Computed values

compound	symmetry	case	theory	remark	result
CsNiPd14BS2	P1	-	r2SCAN	-	V/N 17.8 Å³ per atom
cubic Hf₃BO₃	Pm3̄m	-	a learned potential, on a structure that the potential relaxed and DFT didn't	-	MLIP-relaxed volume (no DFT relaxation) 12.82 Å³ per atom; energy of formation ΔE_f from a machine-learned interatomic potential at the geometry optimized with that potential rather than DFT -2.582 eV atom⁻¹; machine-learned force field energy above the hull of competing phases (MLFF-optimised geometry, not optimised by DFT) 170 meV atom⁻¹
tetragonal Sr₃KN₈	P4/mmm	-	r²SCAN+rVV10	-	formation energy -0.59 eV atom⁻¹
monoclinic GdLi₂SiN₃	C2/m	-	r2SCAN	-	highest magnetic moment on any atom 6.86 μ_B; saturation magnetization 0.00 T; E(lowest non-FM order) − E(FM) -2 meV per magnetic atom
monoclinic B₃C₂N₃	Cm	treated as non-magnetic	HSE06	-	computed smallest direct band-gap energy E_g,dir 2.70 eV; density ρ 1.88 g cm⁻³
tetragonal Be₃CdTe₄	I4̄2m	-	a fit to the RPA's screening (on r²SCAN's bands)	-	screening parameter μ 1.20 Å⁻¹
orthorhombic PtSbAs	Pca2₁	-	the study of doping limits (r²SCAN+rVV10, against HSE06's band edges)	-	n-type Fermi-level pinning position below the conduction band edge -1.04 eV
orthorhombic K₂ZrO₄	Pbcn	-	an optimally tuned hybrid (PBE-based)	-	SR exact-exchange weight from optimal tuning 38.4 %; spread Ω of the Wannier function used in the optimal tuning 1.55 Å²
triclinic KNa₇C₈O₁₆	P1	-	r²SCAN+rVV10	-	density ρ 2.42 g cm⁻³
rhombohedral Hf₂Al₂CuN₅	R3̄m	-	r2SCAN	-	V/N 11.8 Å³ per atom
rhombohedral SnPt₆Hf	R3̄m	-	r2SCAN	-	compression modulus 232 GPa
monoclinic GaZn₂PN₄	Pc	-	HSE06	-	minimum direct CB1–CB2 splitting near the CBM (HSE06, up to 5 eV) 2.00 eV
half-Heusler MnCoSb	F-43m	-	r2SCAN	-	V/N 16.6 Å³ per atom
LiTi2SiO2	P63/mmc	(10-12) surface	r2SCAN	-	surface formation energy 1.30 J/m^2
ZnIn10Al8SiP20	P1	-	r²SCAN+rVV10	-	decomposition energy ΔE_d (compound minus competing phases) 13 meV atom⁻¹
rhombohedral Ta₂CSe	R3̄m	metal: Al	r2SCAN	-	onset voltage of reduction relative to aluminum 0.23 V; first-step Al uptake capacity 118 mAh/g
orthorhombic Sn₃PbO₈	Cmmm	-	r2SCAN	no self-trapped carrier was found	E_ST (electron) 0.00 eV
monoclinic LaNaSiO₄	P2₁/c	treated as non-magnetic	r2SCAN	-	density ρ 4.59 g cm⁻³; cohesive energy 6.16 eV atom⁻¹
SeO2	P42/mbc	-	G0W0@r²SCAN (with r²SCAN's spin-orbit coupling added)	-	computed min. direct gap (G0W0, incl. SOC) 6.09 eV; computed E_g,dir − E_g (G0W0+SOC) 0.28 eV
Mg2Ag3Ga	Cmmm	-	r2SCAN	-	elastic shear modulus 24 GPa; Young's modulus of elasticity 66 GPa
Ca5LaCu16Al7	I4mm	-	BEEF-vdW	-	formation energy -0.25 eV atom⁻¹
orthorhombic MgLi₅NaTe₄	Pmmn	-	r2SCAN	-	VB1–VB2 splitting at the VBM 0.02 eV
TiGe2O6	C2/c	-	HSE06	-	V/N 12.9 Å³ per atom
Co4Al5Si	P3m1	(10-10) surface	r2SCAN	-	surface formation energy 1.88 J/m^2